crystal  space group  functional  result
CsCuPaTe<sub>4</sub>  P2<sub>1</sub>/m, no. 11  r2SCAN+rVV10  NN Cu–Te separation 2.52 Å; NN Pa–Te separation 2.96 Å; NN Cs–Te separation 3.67 Å
RbAgS  Cmcm, no. 63  r2SCAN+rVV10  NN Ag–S separation 2.36 Å; NN Rb–S separation 3.38 Å
Cs<sub>3</sub>Fe<sub>2</sub>S<sub>4</sub>  Pnma, no. 62  r2SCAN+rVV10  NN Fe–S separation 2.27 Å; NN Cs–S separation 3.38 Å
C6H8I4N4Pb  C2/c  r2SCAN+rVV10  NN N–H separation 1.03 Å; NN C–H separation 1.08 Å; NN C–N separation 1.34 Å; NN H–I separation 2.53 Å; NN Pb–I separation 3.17 Å
Cu<sub>2</sub>MgSe<sub>2</sub>  R-3m, no. 166  DFT (r2SCAN)  NN Cu–Se separation 2.42 Å; NN Cu–Mg separation 2.71 Å
K<sub>6</sub>MoP<sub>4</sub>  P6<sub>3</sub>mc, no. 186  r2SCAN+rVV10  NN Mo–P separation 2.30 Å; NN K–P separation 3.22 Å
Zn<sub>4</sub>FeSe<sub>5</sub>  R3m, no. 160  DFT (r2SCAN)  NN Fe–Se separation 2.45 Å; NN Zn–Se separation 2.45 Å
Cr<sub>2</sub>Mn<sub>4</sub>Zn<sub>3</sub>C<sub>3</sub>  C2/c, no. 15  DFT (r2SCAN)  NN Cr–C separation 1.96 Å; NN Mn–C separation 1.96 Å; NN Mn–Zn separation 2.63 Å
Sr3Ir7Ga2  R-3m  DFT (r2SCAN)  NN Ir–Ga separation 2.53 Å; nearest-neighbour spacing d(Ir–Ir) 2.68 Å; NN Sr–Ir separation 3.13 Å; NN Sr–Ga separation 3.20 Å
BaSrMnTe3  Pnma  r2SCAN+rVV10  NN Mn–Te separation 2.69 Å; NN Sr–Te separation 3.41 Å; NN Ba–Te separation 3.43 Å
GdRu<sub>2</sub>SiP  I4mm, no. 107  DFT (r2SCAN)  NN Ru–P separation 2.34 Å; NN Ru–Si separation 2.37 Å; NN Gd–Ru separation 3.13 Å
Na<sub>2</sub>LiPuBr<sub>6</sub>  R3, no. 146  r2SCAN+rVV10  NN Li–Br separation 2.70 Å; NN Pu–Br separation 2.86 Å; NN Na–Br separation 2.87 Å
Nb<sub>3</sub>Mn<sub>8</sub>Fe  P3m1, no. 156  DFT (r2SCAN)  nearest-neighbour spacing d(Mn–Mn) 2.38 Å; NN Nb–Mn separation 2.82 Å; NN Nb–Fe separation 2.83 Å
C<sub>11</sub>H<sub>12</sub>F<sub>3</sub>NO<sub>2</sub>  P2<sub>1</sub>, no. 4  r2SCAN+rVV10  NN H–O separation 0.98 Å; NN H–N separation 1.02 Å; NN C–H separation 1.08 Å; NN C–O separation 1.23 Å; NN C–F separation 1.34 Å; nearest-neighbour spacing d(C–C) 1.39 Å
ScPd<sub>4</sub>Ag  C2/m, no. 12  DFT (r2SCAN)  NN Sc–Pd separation 2.78 Å; NN Pd–Ag separation 2.80 Å
Sc6Mg5Sb  Cmmm  DFT (r2SCAN)  NN Sc–Mg separation 3.02 Å; NN Sc–Sb separation 3.08 Å
CoAlW<sub>2</sub>O<sub>8</sub>  P-1, no. 2  r2SCAN+U  NN W–O separation 1.79 Å; NN Al–O separation 1.82 Å; NN Co–O separation 1.97 Å
C7H7BrN2S  P-1  r2SCAN+rVV10  NN H–N separation 1.01 Å; NN C–H separation 1.08 Å; NN C–N separation 1.33 Å; nearest-neighbour spacing d(C–C) 1.38 Å; NN C–S separation 1.70 Å; NN C–Br separation 1.90 Å
Cu<sub>2</sub>PtBr<sub>5</sub>  P1, no. 1  r2SCAN+rVV10  NN Cu–Br separation 2.36 Å; NN Pt–Br separation 2.47 Å
CsNa<sub>2</sub>TeCl  Cmcm, no. 63  r2SCAN+rVV10  NN Na–Cl separation 2.66 Å; NN Na–Te separation 3.13 Å; NN Cs–Cl separation 3.45 Å
HgMnCl<sub>6</sub>  R-3m, no. 166  r2SCAN+U+rVV10  NN Mn–Cl separation 2.30 Å; NN Hg–Cl separation 2.67 Å
SrRhSb  P2<sub>1</sub>/c, no. 14  r2SCAN+rVV10  NN Rh–Sb separation 2.53 Å; NN Sr–Rh separation 3.03 Å
Ca8Au2Al  C2/m  DFT (r2SCAN)  NN Ca–Au separation 3.04 Å; NN Ca–Al separation 3.28 Å
La2ZnSn  Fm-3m  DFT (r2SCAN)  NN La–Sn separation 3.35 Å; NN La–Zn separation 3.35 Å
Ti<sub>3</sub>TaPd  C2/m, no. 12  DFT (r2SCAN)  NN Ti–Pd separation 2.75 Å; nearest-neighbour spacing d(Ti–Ti) 2.75 Å; nearest-neighbour spacing d(Ta–Ta) 2.78 Å
Mg<sub>2</sub>Ag<sub>5</sub>Zn<sub>5</sub>  C2/m, no. 12  DFT (r2SCAN)  nearest-neighbour spacing d(Zn–Zn) 2.66 Å; NN Ag–Zn separation 2.70 Å; NN Mg–Ag separation 2.79 Å
C<sub>5</sub>H<sub>5</sub>N<sub>9</sub>  P-1, no. 2  r2SCAN+rVV10  NN H–N separation 1.01 Å; NN C–H separation 1.09 Å; nearest-neighbour spacing d(N–N) 1.13 Å; NN C–N separation 1.33 Å; nearest-neighbour spacing d(C–C) 1.40 Å
TiRhPtAl  I-4m2, no. 119  DFT (r2SCAN)  NN Rh–Al separation 2.69 Å; NN Ti–Pt separation 2.69 Å; NN Ti–Rh separation 2.69 Å
ordered Rb<sub>0.75</sub>K<sub>0.25</sub>TlCl<sub>2</sub>  R-3m, no. 166  r2SCAN+rVV10  NN K–Cl separation 3.17 Å; NN Tl–Cl separation 3.19 Å; NN Rb–Cl separation 3.23 Å
Ag2Rh2TiS6  C2/m  DFT (r2SCAN)  NN Rh–S separation 2.36 Å; NN Ti–S separation 2.44 Å; NN Ag–S separation 2.61 Å
BaSrHfZrO6  P21  DFT (r2SCAN)  NN Hf–O separation 2.06 Å; NN Zr–O separation 2.07 Å; NN Sr–O separation 2.57 Å; NN Ba–O separation 2.72 Å
CaLaAgIn  F-43m, no. 216  DFT (r2SCAN)  NN Ca–Ag separation 3.32 Å; NN La–Ag separation 3.32 Å; NN La–In separation 3.32 Å